Simulation summary

monoclinic RbLiCd3O4 [Cm], ε_[010] = +0.5%, uniaxial by evGW0@r2SCAN -> theoretical direct band gap 1.984 eV